Computed values

The (321) surface of A15 Mo3Ge was studied in r2SCAN meta-GGA, where its surface formation energy equals 2.66 J/m².

Within r2SCAN+rVV10, the (011) surface of Ta2FeCoGeSb in I2_12_12_1, no. 24 (spin-paired calculation) is found to have a surface formation energy of 2.71 J/m².